When Sn$_4$TeS$_3$ (No. 6) is calculated with r²SCAN+rVV10, the calculated density is 5.42 g/cm³, the E$_{compound}$ − E$_{competing}$ phases is 32 meV/atom and the cohesive energy is 3.63 eV atom⁻¹.
We ran DFT-r2SCAN on Ba2GdTaO6 (I4/m) and found that its calculated density is 7.66 g/cm³, its E$_{compound}$ − E$_{competing}$ phases is -71 meV/atom and its cohesive energy is 6.74 eV atom⁻¹.
We ran DFT-PBEsol on ZrFeSi (Pnma) and found that its calculated density is 6.71 g/cm³, its E$_{compound}$ − E$_{competing}$ phases is -32 meV/atom and its electronic density of states at the Fermi level N(E$_F$) is 0.45 per eV per atom.
When Y$_{12}$Co$_{35}$AgB$_{24}$ (No. 65) is calculated with DFT-r2SCAN, the calculated density is 7.42 g/cm³, the cohesive energy is 5.46 eV atom⁻¹ and the electronic density of states at the Fermi level N(E$_F$) is 0.262 per eV per atom.